[r²SCAN] HfTa2Si6 (C222), (101) surface: specific surface energy = 2.20 J/m2
[r²SCAN] SrSc17B36 (R-3m), (01-12) surface: specific surface energy = 2.13 J/m2